{"compound": "CsRb₂BN₂", "space_group": "P6₃/mmc, #194", "system": "(10-10) face", "method": "r2SCAN+rVV10", "γ_surf [J m-2]": 0.29}